| formula | space group | system | method | volume [A^3/atom] |
|---|---|---|---|---|
| LiPtAuGa | F-43m | - | TPSS | 15.3 |
| HfTiO2S2 | Cmmm | at 12 GPa | DFT-PBEsol | 14.2 |
| Zn2Hg2S2TeSe | Pm | - | PET-OMat-S (machine-learned potential) | 26.7 |
| RuRhCo2 | C2/m | -1% biaxial strain in the (100) plane | DFT-PBE | 12.3 |